{"formula": "amorphous form of InGaZnO4", "case": "O atom (neighbours Zn at 1.93 Å (which has 4 O), Zn at 1.93 Å (4 O), Ga at 1.97 Å (5 O), In at 2.34 Å (6 O); 2.74 Å from the defect) at interstitial H (charge 0; as H on metal; nearest metals Zn at 1.8 Å, Zn at 2.3 Å, In at 3.2 Å, Ga at 3.2 Å and In at 3.3 Å)", "xc": "LAK on r2SCAN geometries", "remark": "a learned potential made the glass; the structure isn't a minimum in HSE06; this form is never the stable one in HSE06", "s contribution to the local spin moment in the PAW sphere [electrons]": 0.002, "p spin population ρp inside the atom's PAW sphere [electrons]": 0.044}
{"formula": "amorphous form of Ga2O3", "case": "Ga atom (neighbours O at 1.82, 1.83 and 1.93 Å; nearest metal Ga at 2.90 Å; 2.63 Å from the defect) with the most spin in its sphere at interstitial H (charge 0; as a hydroxyl; nearest metals Ga at 2.4 Å, Ga at 2.6 Å, Ga at 2.6 Å, Ga at 3.2 Å and Ga at 3.2 Å)", "xc": "HSE06 on r2SCAN geometries", "remark": "a learned potential made the glass; this form is never the stable one in HSE06", "s contribution to the local spin moment in the PAW sphere [electrons]": 0.129, "p spin population ρp inside the atom's PAW sphere [electrons]": 0.113, "d component of the site-projected spin magnetisation (PAW sphere) [electrons]": 0.012}
{"formula": "amorphous In-Ga-Zn oxide (In:Ga:Zn = 1:3:2)", "case": "O atom (neighbours Ga at 1.89 Å (which has 5 O), Ga at 1.92 Å (3 O), Zn at 1.96 Å (4 O), Zn at 2.25 Å (5 O); 3.26 Å from the defect) at an O vacancy holding one H (charge 0; as H on metal; the missing O was bonded to 2 Ga and 1 Zn; nearest metals Ga at 1.7 Å, Ga at 1.8 Å, Zn at 2.0 Å, Ga at 3.5 Å and Zn at 3.6 Å)", "xc": "HSE06 on r2SCAN geometries", "remark": "a learned potential made the glass; this form is never the stable one in HSE06", "s contribution to the local spin moment in the PAW sphere [electrons]": 0.005, "p spin population ρp inside the atom's PAW sphere [electrons]": 0.043}
{"formula": "a-InGaO (In:Ga = 1:2)", "case": "In atom (neighbours O at 2.11, 2.17 and 2.23 Å; H at 2.11 Å; nearest metal Ga at 3.19 Å; 2.07 Å from the defect) with the most spin in its sphere at an O vacancy holding one H (charge 0; as H on metal; the missing O was bonded to 1 In and 3 Ga; nearest metals Ga at 2.1 Å, In at 2.1 Å, Ga at 2.3 Å, Ga at 2.4 Å and Ga at 3.3 Å)", "xc": "HSE06 on r2SCAN geometries", "remark": "a learned potential made the glass; this form is never the stable one in HSE06", "s contribution to the local spin moment in the PAW sphere [electrons]": 0.243, "p spin population ρp inside the atom's PAW sphere [electrons]": 0.076, "d component of the site-projected spin magnetisation (PAW sphere) [electrons]": 0.000}
{"formula": "amorphous indium gallium zinc oxide with an atomic ratio of In:Ga:Zn = 1:1:2", "case": "In atom (neighbours O at 2.13, 2.22, 2.24, 2.42 and 2.43 Å; H at 1.88 Å; nearest metal Zn at 3.10 Å; 1.88 Å from the defect) at an O vacancy holding one H (charge 0; as H on metal; the missing O was bonded to 2 In and 2 Zn; nearest metals In at 1.9 Å, Zn at 2.0 Å, Zn at 2.2 Å, In at 2.7 Å and Zn at 3.5 Å)", "xc": "DFT (r2SCAN)", "remark": "a learned potential made the glass; this form is never the stable one in HSE06", "s contribution to the local spin moment in the PAW sphere [electrons]": 0.008, "p spin population ρp inside the atom's PAW sphere [electrons]": 0.007, "d component of the site-projected spin magnetisation (PAW sphere) [electrons]": 0.002}
{"formula": "a-GaZnO (Ga:Zn = 5:1)", "case": "O atom (neighbours Ga at 1.86 Å (which has 4 O), Ga at 1.93 Å (4 O), Zn at 2.11 Å (4 O); 2.71 Å from the defect) at an O vacancy (charge +1; the missing O was bonded to 3 Ga; nearest metals Ga at 1.9 Å, Ga at 2.1 Å, Ga at 2.2 Å, Zn at 2.9 Å and Ga at 3.0 Å)", "xc": "DFT (r2SCAN)", "remark": "a learned potential made the glass; it may ionize in a larger cell; this form is never the stable one in HSE06", "s contribution to the local spin moment in the PAW sphere [electrons]": 0.015, "p spin population ρp inside the atom's PAW sphere [electrons]": 0.044}
{"formula": "amorphous indium gallium zinc oxide with an atomic ratio of In:Ga:Zn = 2:1:2", "case": "Zn atom (neighbours O at 2.03, 2.05, 2.06 and 2.09 Å; nearest metal In at 2.97 Å; 2.15 Å from the defect) at an O vacancy (charge +1; the missing O was bonded to 2 Ga and 1 Zn; nearest metals Ga at 1.6 Å, Zn at 2.2 Å, Ga at 2.7 Å, Zn at 2.9 Å and Ga at 3.4 Å)", "xc": "HSE06 on r2SCAN geometries", "remark": "a learned potential made the glass; this form is never the stable one in HSE06", "s contribution to the local spin moment in the PAW sphere [electrons]": 0.011, "p spin population ρp inside the atom's PAW sphere [electrons]": 0.014, "d component of the site-projected spin magnetisation (PAW sphere) [electrons]": 0.011}